According to HSE06 hybrid DFT, the (101) surface of Cs2SeF4Cl2 (I4/m) (11.6 Å film) has a theoretical band gap of 4.05 eV.

According to HSEsol, a (010)-oriented surface of orthorhombic Sc₂MnRh₃ (Cmmm) (19.7 Å thick) has a theoretical band gap of 0.00 eV.

At the HISS+SOC level, Cu4C4N4Se3S (R3m) shows a theoretical band gap of 3.61 eV.

According to HSE06 hybrid DFT, the (101) surface of Ag2Al (P4/nmm) (11.1 Å film) has a theoretical band gap of 0.00 eV.